First-principles data

Crystal & Symmetry & Case & Theory & Remark & Work function Φ [eV] \\
\hline
NbNiAs (001) & Pnma & 3.6 Å thick film & BLYP & - & 3.48 \\
ordered SnAs0.8P0.2 (100) & I4/mmm & 6.0 Å thick film & HISS & doubtful: the cell's symmetry or starting geometry may have kept it from a lower structure & 4.90 \\
Mg3Y4Ru2 (110) & P2/m & 3.4 Å thick film & PBEsol & - & 3.15 \\
Hf4NbC5 (100) & I4/m & 14.5 Å thick film & r²SCAN+SOC & - & 3.61 \\
MgLa3Pt2AuIn2 (110) & Amm2 & 8.0 Å thick film & HSE06 & - & 3.09 \\
CaZnIn4 & - & (110) film, about 13 Å thick (on the ordered crystal's own axes), with Li for the outermost Ca & GAM & - & 3.79 \\
MgNi4P2 (10-11) & R-3m & 9.7 Å thick film & HSE12 & - & 4.67 \\
Sr4Ca3Au2 (010) & C2/m & 4.1 Å thick film & PBEsol & - & 2.53 \\
ZrTa2Ir2Ga2 (10-11) & R-3m & 7.4 Å thick film & PBEsol & - & 4.62 \\
Rh5Ni & - & slab cut parallel to the (110) plane, ~8 Å thick ({100} of the parent cubic lattice) & HSE06 & - & 5.18 \\
Sr2PdGe2 (010) & C2/m & 8.8 Å thick film & LDA & - & 2.69 \\
IrCo3 (11-20) & P-6m2 & 6.4 Å thick film & PBEsol & - & 4.65 \\
MoRuAl4 (100) & Cmmm & 9.0 Å thick film & r2SCAN & - & 4.41 \\
Sc3Ir2Zn (110) & P4/mmm & 4.5 Å thick film & HSE06 & - & 3.54 \\
CrNi5 (10-10) & P-62m & 14.7 Å thick film & PBEsol & - & 4.83 \\
TiRh5Ga4 & P4/mmm & (101) surface, 11.5 Å film & PBEsol & - & 4.31 \\